DFT results

- Nd6NiGe2S14 in P3: DFT (PBE) formation energy -1.78 eV per atom
- ordered AlAs0.5Sb0.5 in Cm, Cm-type order, 50% pairs of dissimilar atoms: MACE-MPA-0 (machine-learned potential) formation energy -0.29 eV per atom
- AlGaAg2O4 in Pc: DFT-LDA (remark: doubtful: it includes the strain energy of another functional's geometry) formation energy -1.67 eV per atom
- Ga2TiSc in Pmm2: r2SCAN meta-GGA (remark: doubtful: it includes the strain energy of another functional's geometry) formation energy -0.30 eV per atom
- anhydrite (calcium sulfate): DFT (PBEsol) formation energy -2.31 eV per atom [experiment: formation enthalpy -2.4773 eV/atom (insoluble anhydrite, 298.15 K)]
- InNiSb2 in P-4m2: DFT (PBEsol) formation energy 0.09 eV per atom
- ordered AlP0.25As0.75 in Pm: TPSS formation energy -0.52 eV per atom
- Li2YInO4 in I-4m2: DFT (PBEsol) formation energy -2.36 eV per atom
- MgInAlO4 in Imma: DFT (PBEsol) formation energy -2.47 eV per atom
- SnHfS2Se2, two-dimensional structure: AM05 (remark: doubtful: it includes the strain energy of another functional's geometry) formation energy -0.88 eV per atom
- In5B2N7 in R3m: PET-OMat-S (machine-learned potential) formation energy 0.20 eV per atom
- InB5N4P2 in P3m1: DFT-LDA formation energy -0.07 eV per atom
- Ga2Fe2SiO8 in C2/m: PBE+U formation energy -2.21 eV per atom
- Ba4ZrSnO8 in C2/m: SevenNet-0 (machine-learned potential) formation energy -2.74 eV per atom
- SnSi5 in P2/m: PET-OMAD-S (machine-learned potential) formation energy 0.08 eV per atom
- Fe3Si in Fm-3m: r²SCAN+rVV10 (remark: doubtful: it includes the strain energy of another functional's geometry) formation energy -0.21 eV per atom [experiment: formation enthalpy -93.8 kJ/mol (298 K)]